Calculated properties

formula & symmetry & case & functional & remark & result \\
\hline
SiHCl adsorbed on Ni/Si-terminated NiSi(111) & - & - & RPBE//rev-vdW-DF2 & the same calculation in rev-vdW-DF2 missed its lab check & formation energy (against SiH4(g), HCl(g) and H2(g)) -1.18 eV \\
amorphous SiO2 with 4.1×10¹⁴ OH/cm² & - & bis(ethylcyclopentadienyl)ruthenium adsorbed on a full inhibitor layer of hexamethyldisilazane (bound by SiMe3(NHSiMe3) + H* → SiC3H9* + SiC3H11N; 2.8 per nm²), 1.45 nm² cell, gas at 10 Pa & transition-state theory on optB88-vdW//r2SCAN+rVV10 & not checked against measurements; one patch of a glass that a learned potential made; the slab has a lower form; with estimated vibrations & log10 of the equilibrium fractional coverage by the intact molecule, ignoring reactions (250 °C) -7.4 \\
indium gallium oxide (amorphous, 1 In per 5 Ga) & - & Ga atom (bonded to 4 O at 1.82 to 1.85 Å) (the higher in coupling of 2 such), defect-free, quenched sample 2 & LAK on r2SCAN geometries & such values missed their lab check; a learned potential made the glass & quadrupole coupling C_Q of ⁷¹Ga -9.4 MHz \\
the gas-phase dissociation YMeCl2⁺ → YCl2 + CH3⁺ & - & - & ωB97M-V//ωB97X-D3(BJ) & not checked against measurements & dissociation energy at 0 K 4.07 eV \\
tetragonal moly disilicide & I4/mmm, tetragonal & unsupported nanowire of diameter 1.65 nm with its axis along [100], made, 51 atoms per repeat, as Mo17Si34, 300 K, current along the wire, by projection on atomic spheres & r2SCAN & magnetic here, unlike the bulk, perhaps spuriously; functionals differ widely on its moments; its moments gain little, and may vanish with more k-points; another spin state competes; the k-mesh may miscount a channel & share of the ballistic conductance (on the undercoordinated atoms) 77.0 % \\
aqueous oxidation of the Si-H bond of Si(SiH3)(CH3)(OH)-H (a cluster model of silicon with carbon) by H2O2 & - & 3 further explicit waters, etchant at 1 mol/L, multistep oxidation & PBE0-D3(BJ)/SMD//B3LYP-D4 & this method missed its lab check & Gibbs energy of the reactant complex relative to the separated reactants (25 °C) 19.6 kJ/mol; Gibbs energy of the intermediate relative to the separated reactants (adduct, 25 °C) 89.4 kJ/mol; Gibbs energy of the second transition state relative to the separated reactants (H-O forms, Si-H breaks, O-O breaks and H transfer, 25 °C) 104.8 kJ/mol; Gibbs energy of the product complex relative to the separated reactants (25 °C) -425.5 kJ/mol \\
equilibrium in water between reactants [VOF3(OH)(H2O)]⁻ + HF and products [VOF4(H2O)]⁻ + H2O & - & - & r2SCAN-D4/SMD//B3LYP-D4 with no outer waters & not checked against measurements, and ωB97M-V/SMD's mean absolute error on binding constants is 8.1 log units & log10 of the equilibrium constant at 25 °C 7.3 \\
tetragonal-phase ZrO2 with space group P42/nmc & - & stress-free & r2SCAN+rVV10 & this method missed its lab check & energy relative to the polar Pca21 phase 26.8 meV per formula unit \\
β-Si3N4(0001) with 6.0 F and 6.0 NH per nm² and adsorbed ClF3 & - & coverage 0.67 per nm², intact & r2SCAN+rVV10 & - & deformation energy of the surface 0.03 eV; deformation energy of the adsorbate 0.02 eV; interaction energy of the deformed adsorbate and surface -0.46 eV; nonlocal dispersion term of the adsorption energy -0.18 eV; zero-point energy change on adsorption 0.02 eV; highest harmonic wavenumber of the adsorbate 746 cm-1 \\
perovskite SrTiO3:Ba (3 Ba_Sr per 4 f.u.) & - & lowest arrangement found, (111) film at 0% biaxial strain, space group Pm, pseudocubic axes a ≤ b ≤ c, single domain at 0 K and fixed strain & LDA & the same calculation in r2SCAN+rVV10 missed its lab check; for one orientation of the dopants; seems to include a switch that may be irreversible; the cell is polar, so this may be a frozen ferroelectric's response; omits the quantum motion that keeps real SrTiO3 non-polar & permittivity between fields of ±1 MV/cm (normal to the film) 363; polarization induced by 1 MV/cm (normal to the film, in the stiffer sense) 21.66 μC/cm²; energy density stored at 1 MV/cm (normal to the film, in the stiffer sense) 4.12 J/cm³ \\
InGaZnO4 & P2/m & Zn on In's site, Ga and Zn ordered in rows, charge +1, spin 1, on the In site with 6 O at a mean 2.19 Å, about Cs symmetry, nucleus: Zn with 4 O at 1.95 to 2.06 Å, 2.06 Å from the atom with the most spin, mean of 2 alike & DD-PBE0 on HSE06 geometries & the isotropic part lacks core polarization & isotropic ⁶⁷Zn hyperfine coupling a -18.0 MHz; axial ⁶⁷Zn hyperfine coupling b (A∥ = a + 2b) 2.66 MHz \\
ThCr2Si2-type SrPd2Sb2 & - & r2SCAN structure & r2SCAN + SOC & - & mean Fermi velocity 8.17 ×10⁵ m/s \\
gas-phase reaction e + SiHBr2I → SiBr2I + H⁺ + 2e & - & - & ωB97M-V//ωB97X-D3(BJ) & not checked against measurements & thermochemical threshold energy at 0 K 17.13 eV \\
clean (100)-oriented TiN surface & - & surface N atom (bonded to 5 Ti, and to Si of the adsorbate; level with the adsorbate-free surface's top heavy atom) beside intact adsorbed trisilylamine, coverage 0.86 per nm² & r2SCAN+rVV10 & at best metastable, as a reacted form is lower & shortest bond length N-Ti 2.15 Å; longest bond length N-Ti 2.25 Å; bond length N-Si (to the adsorbate) 1.75 Å \\
clean (0001) facet of Ru & - & reaction [C5H6O2]H* + Hf(MeCp)2Me(OMe) → [C5H6O2]Hf(MeCp)2(OMe)* + CH4 (Hf(MeCp)2Me(OMe) = methoxo(methyl)bis(methylcyclopentadienyl)hafnium) at a full inhibitor layer of acetylacetone (enol) (bound by Hacac → C5H7O2* + ½ H2; 2.5 per nm²), 1.57 nm² cell & r2SCAN+rVV10 & - & reacting H-C distance at the transition state 1.41 Å; reacting Hf-O distance at the transition state 3.46 Å; reacting O-H distance at the transition state 1.24 Å; reacting Hf-C distance at the transition state 2.33 Å \\
wurtzite-structure GaN containing 16.7 at.% calcium and 16.7 at.% silicon relative to total cations & - & (0001) film at +2% biaxial strain, one quasi-random Ga32Ca8Si8N48 cell, single domain & r2SCAN & the same calculation in r2SCAN+rVV10 missed its lab check & piezoelectric constant d33,f of a clamped film (along its normal) 3.80 pm/V \\